Calculated properties

## SnSi2 (space group I41/amd), -2.25% (001) biaxial strain
PET-OMat-S (machine-learned potential) results
Tr(κL)/3 at 300 K: 34.93 W/(m K)
in-plane (⊥ c) lattice thermal conductivity at 300 K: 39.66 W/(m K)
lattice thermal conductivity κL along c at 300 K: 25.47 W/(m K)
orientation-averaged phonon thermal conductivity at 300 K for isotopically pure material: 38.98 W/(m K)

## scandium oxysulphide (space group P-3m1), -3% uniaxial strain parallel to [0001]
PET-OMat-S+D3(BJ) (machine-learned potential) results
Tr(κL)/3 at 300 K: 17.15 W/(m K)
in-plane (⊥ c) lattice thermal conductivity at 300 K: 18.43 W/(m K)
lattice thermal conductivity κL along c at 300 K: 14.60 W/(m K)
orientation-averaged phonon thermal conductivity at 300 K for isotopically pure material: 17.30 W/(m K)

## ordered AlAs0.8Sb0.2 (space group I-4m2), -0.5% uniaxial strain parallel to [001]
PET-OMat-S+D3(BJ) (machine-learned potential) results
Tr(κL)/3 at 300 K: 31.99 W/(m K)
in-plane (⊥ c) lattice thermal conductivity at 300 K: 38.23 W/(m K)
orientation-averaged phonon thermal conductivity at 300 K for isotopically pure material: 32.19 W/(m K)

## cubic barium dichloride
GGA-PBEsol results
Tr(κL)/3 at 300 K: 3.126 W/(m K)
orientation-averaged phonon thermal conductivity at 300 K for isotopically pure material: 3.157 W/(m K)

## AuScO2 (space group P63/mmc), -0.5% (0001) biaxial strain
PET-OMat-S (machine-learned potential) results
Tr(κL)/3 at 300 K: 14.89 W/(m K)
in-plane (⊥ c) lattice thermal conductivity at 300 K: 12.34 W/(m K)
lattice thermal conductivity κL along c at 300 K: 20.01 W/(m K)
orientation-averaged phonon thermal conductivity at 300 K for isotopically pure material: 14.90 W/(m K)

## ordered In0.25Ga0.25Al0.5N (space group R-3m), -1% uniaxial strain parallel to [0001]
PET-OMAD-S+D3(BJ) (machine-learned potential) results
Tr(κL)/3 at 300 K: 13.39 W/(m K)
in-plane (⊥ c) lattice thermal conductivity at 300 K: 14.94 W/(m K)
lattice thermal conductivity κL along c at 300 K: 10.31 W/(m K)
orientation-averaged phonon thermal conductivity at 300 K for isotopically pure material: 13.45 W/(m K)

## 2H-copper(I) gallium oxide
GGA-PBEsol results
Tr(κL)/3 at 300 K: 28.34 W/(m K)
in-plane (⊥ c) lattice thermal conductivity at 300 K: 21.74 W/(m K)
lattice thermal conductivity κL along c at 300 K: 41.53 W/(m K)
orientation-averaged phonon thermal conductivity at 300 K for isotopically pure material: 28.87 W/(m K)

## NaCl-type magnesium selenide, P = 3 GPa
PET-OMAD-S (machine-learned potential) results
Tr(κL)/3 at 300 K: 14.51 W/(m K)
orientation-averaged phonon thermal conductivity at 300 K for isotopically pure material: 15.13 W/(m K)

## ordered Mg0.2Cd0.2Hg0.6S (space group R3m)
GGA-PBEsol results
remark: doubtful
Tr(κL)/3 at 300 K: 1.995 W/(m K)
in-plane (⊥ c) lattice thermal conductivity at 300 K: 2.435 W/(m K)
lattice thermal conductivity κL along c at 300 K: 1.115 W/(m K)
orientation-averaged phonon thermal conductivity at 300 K for isotopically pure material: 2.023 W/(m K)

## B2AsSb (space group R3m), +1.5% uniaxial strain parallel to [1-100]
PET-MAD-S 1.6 (machine-learned potential) results
Tr(κL)/3 at 300 K: 247.2 W/(m K)
in-plane (⊥ c) lattice thermal conductivity at 300 K: 291.7 W/(m K)
lattice thermal conductivity κL along c at 300 K: 158.2 W/(m K)
orientation-averaged phonon thermal conductivity at 300 K for isotopically pure material: 304.8 W/(m K)

## ZnSr2O2I2 (space group C2/m)
r²SCAN results
Tr(κL)/3 at 300 K: 1.760 W/(m K)
orientation-averaged phonon thermal conductivity at 300 K for isotopically pure material: 1.766 W/(m K)

## ordered Sn0.5Ge0.5 (space group P-6m2)
PET-OMat-S (machine-learned potential) results
Tr(κL)/3 at 300 K: 6.353 W/(m K)
in-plane (⊥ c) lattice thermal conductivity at 300 K: 7.374 W/(m K)
lattice thermal conductivity κL along c at 300 K: 4.313 W/(m K)
orientation-averaged phonon thermal conductivity at 300 K for isotopically pure material: 6.649 W/(m K)